{"formula": "tetragonal nickel tantalate (NiTa2O6)", "sg": "P42/mnm, #136", "case": "(100) surface plane, 4.7 Å slab", "xc": "r²SCAN", "net moment [μB/atom]": 0.22}
{"formula": "hexagonal Ti5Ta", "sg": "P-62m, #189", "case": "Hf_Ta, site fraction 1/6", "xc": "HISS", "density of states within about 0.4 eV of the Fermi level [states/eV per atom]": 0.849}
{"formula": "La2Sb4O8BrCl", "sg": "I4/mmm", "xc": "r²SCAN", "hole mass (harmonic mean over directions) [m_e]": 0.777, "energy of mixing from LaSb2O4Cl and LaSb2O4Br in the P4/mmm structure [meV/atom]": 1.480}
{"formula": "trigonal Ti3Pt2NiGe3", "sg": "P3m1, #156", "case": "neutral Vac_Ge (next to 4 Pt), 36-site supercell", "xc": "PBEsol", "theoretical widest gap near the Fermi level [eV]": 0.205, "theoretical gap between filled and empty levels [eV]": 0.000}
{"formula": "monoclinic ordered In0.5Ga0.5S0.125Se0.875", "sg": "Cm, #8", "case": "neutral S_In (site 3 of 4), 48-site supercell", "xc": "LDA", "remark": "doubtful", "net spin moment of the cell [μB]": 0.000, "largest spin moment on one atom [μB]": 0.000}
{"formula": "rhombohedral Sr2NiCu", "sg": "R3m, #160", "case": "(11-20) surface plane, 6.2 Å slab", "xc": "r2SCAN+rVV10", "density of states within about 0.2 eV of the Fermi level [states/eV per atom]": 0.813}
{"formula": "Fe3GaSi2", "sg": "P6/mmm", "xc": "HSE06", "theoretical band gap [eV]": 0.00}
{"formula": "Bi2InFeO6", "sg": "R3", "case": "neutral Bi vacancy (site 1 of 2), 30-atom cell", "xc": "r²SCAN", "mean outward shift of the defect site's first shell of neighbours [Å]": 0.237, "largest shift of a host atom [Å]": 0.297}
{"formula": "tetragonal Ta4Ru", "sg": "I4/m, #87", "xc": "PBEsol", "volume [Å³/atom]": 16.7}
{"formula": "Nb6FeRh", "sg": "Pm-3", "case": "Ag substituting for Rh, 1 in 4", "xc": "r2SCAN+rVV10", "remark": "doubtful: the average over energy may be far from the value at the Fermi level itself, and can even change the other way", "density of states within about 0.4 eV of the Fermi level [states/eV per atom]": 0.782}
{"formula": "Zr6Mo3W", "sg": "Amm2", "xc": "PBEsol", "remark": "doubtful: it relaxed to a cell whose proportions differ from the given one's by over 8%", "energy of formation [eV/atom]": 0.07}
{"formula": "rhombohedral MgRh2Bi4", "sg": "R-3m, #166", "case": "(10-11) surface plane, 3.9 Å slab", "xc": "PBEsol", "theoretical band gap [eV]": 0.00}